{"compound": "loss of one H atom from adsorbed COH to the W(110) surface, leaving CO* and H*", "method": "rev-vdW-DF2", "remark": "not checked against measurements", "surface reaction energy ΔE, each adsorbate in its own cell [eV]": -0.69}
{"compound": "reaction TiCpCl3* → Ti(cyclo[CCHCHCHCH])Cl3* + H* on Si-terminated C54-TiSi2(111) precovered with 7.3 CH3 per nm²", "system": "1.36 nm² surface supercell", "method": "harmonic transition-state theory on r2SCAN+rVV10//rev-vdW-DF2", "remark": "the same calculation in rev-vdW-DF2 missed its lab check on clean surfaces' barriers; the surface itself rearranges; counts from the reactant's rearranged layer; the top may be too high, as its layer is in a higher form than the reactant's; may include a further rebuilding of the surface; may be too fast, as any rise to the separated fragments isn't counted", "base-10 logarithm of the reaction probability per incident gas molecule at 300 °C, if not blocked by the layer": -19.7}
{"compound": "reactant complex of the gas-phase reaction HfCpCl3 + Si(OH)(OSiH3)3 → Hf(OSi(OSiH3)3)Cl3 + CpH", "system": "singlet; second reactant: a molecular model of a lone silanol; surface modeled: silica", "method": "ωB97M-V//ωB97X-D3(BJ)", "remark": "not checked against measurements", "H_rel (298 K, separated reactants as zero) [kJ/mol]": -65.5}
{"compound": "tetragonal PPd₅Zn", "space_group": "P4/mmm", "method": "r2SCAN + Boltzmann transport", "remark": "this method missed its lab check", "phonon-limited electron mean free path at 295 K along the a axis, calculated as ρλ divided by the phonon-limited resistivity [nm]": 13.5, "EMFP at 295 K, ∥ c (ρλ product / phonon-limited resistivity) [nm]": 11.5, "a-axis electron mean free path at 295 K (current-weighted average) [nm]": 14.7, "λ_e along c (current-weighted, T = 295 K) [nm]": 12.3}
{"compound": "the gas-phase dissociative ionization e⁻ + InHI2 → InHI + I⁺ + 2 e⁻", "method": "B2GP-PLYP-D3(BJ)//ωB97X-D3(BJ)", "remark": "not checked against measurements", "thermochemical onset at 0 K [eV]": 13.09}
{"compound": "InGaZnO₄:La (R3m, 25% substitution on the Zn site, [La] = 3.1×10²¹ cm⁻³)", "system": "layered Ga/Zn ordering, periodically repeated neutral impurities, r2SCAN lattice of the pure host crystal, spin-orbit coupling not included", "method": "LAK on r2SCAN geometries", "remark": "not checked against measurements", "Fermi level position with respect to the conduction band edge (E_F − E_c) [eV]": 1.820}
{"compound": "post-reactive complex for TiF₄ + AlH(CH₃)₂ → TiHF₃ + Al(CH₃)₂F (ligand exchange, gas phase)", "system": "singlet state", "method": "ωB97X-D3(BJ)", "r(Al–F) for the bond made in the reaction [Å]": 1.82, "Mayer bond order of the Al–F bond formed in the reaction": 0.57}
{"compound": "vacant O site near the boundary between non-crystalline SiO₂ and non-crystalline InGaZnO₄ (model 2)", "system": "a-SiO₂ side, 1.8 Å from interface 2, local coordination 1 In + 1 Si", "method": "HSE", "remark": "one site in one model; a metastable level; this method missed its lab check; includes rebonding", "optical (vertical) transition level ε_opt(0→+1) with respect to the valence band maximum of amorphous InGaZnO₄ [eV]": 0.09, "energy gained by relaxing the defect in charge state +1 from the geometry of charge state 0 [eV]": 2.11, "configuration coordinate displacement ΔQ for the +1/0 transition [amu^½ Å]": 19.3}